First-principles data

Calculations on a Pb dopant on a Ga site (Pb_Ga) in Zr-Co-Ga compound Zr5Co2Ga in I4/mcm (1/4 substitution) with PBEsol yield a density of states within about 0.4 eV of the Fermi level of 1.214 states/eV per atom.